Computed values

formula & space group & functional & remark & ΔH$_{mix}$ relative to Cs$_{4}$H$_{3}$Br (Pmmm) and Cs$_{4}$F$_{3}$Br (Pmmm) [meV/atom] \\
\hline
orthorhombic Cs$_{4}$H$_{2}$FBr & Pmmm & PBEsol & doubtful: the cell and its end members may not have kept one structure & -9.863 \\